crystal	symmetry	theory	result
Cs2CuSb	Cmcm	r2SCAN+rVV10	mean Bader charge (Cs) 0.69 e; mean Bader charge (Cu) -0.27 e; mean Bader charge (Sb) -1.11 e
C₆H₁₀F₆N₂Si	P2/c	r2SCAN+rVV10	mean Bader charge (N) -1.18 e; mean Bader charge (H) 0.36 e; mean Bader charge (Si) 3.41 e; mean Bader charge (C) 0.10 e; mean Bader charge (F) -0.86 e